Computed values

formula  space group  functional  absorption coefficient at 589 nm from direct transitions [per μm]  theoretical maximum power conversion efficiency of a 0.5 μm thick solar cell from direct absorption [%]
PtSiS  P213  r2SCAN shifted to the HSE06 gap  0.00  15.6